First-principles data

crystal	case	theory	remark	result
an O vacancy with added S near the interface of amorphous SiO2 on amorphous InGaZnO4	3.3 Å into the amorphous InGaZnO4 from interface 1	HISS	one site in one model; includes a wider rearrangement of the stack; a lower structure may be missing; the passivant doesn't stay bonded at the defect; an unsure charge correction; not checked against measurements	binding energy with respect to atomic S (positive = exothermic binding) at EF = EV of amorphous InGaZnO4 14.90 eV; binding energy Eb referenced to an isolated S atom, positive for a bound state, for the Fermi level at the middle of the amorphous InGaZnO4 band gap 7.79 eV
Si4O5N2/Si(001) interface	Si dangling bond (backed by three Si, a model of the Pb1 centre) with added S near the interface, at a depth of 1.1 Å in the Si from interface 2	r²SCAN	one site in one model; the site was built around H, so may be tight; a lower structure may be missing; the passivant also bonds to other atoms; not checked against measurements	binding energy Eb referenced to an isolated S atom, positive for a bound state, with the defect charge unchanged at +1 3.24 eV; binding energy Eb referenced to an isolated S atom, positive for a bound state, with the defect charge unchanged at 0 2.76 eV; binding energy Eb referenced to an isolated S atom, positive for a bound state, with the defect charge unchanged at -1 3.04 eV; binding energy Eb with respect to a free S atom (EF at the Si VBM, Eb > 0 if bound) 3.09 eV; dissociation energy to release a free S atom with the Fermi level at midgap of Si (positive if bound) 2.76 eV; energy gained on binding a free sulfur atom when the Fermi level lies at the conduction band minimum of silicon 2.92 eV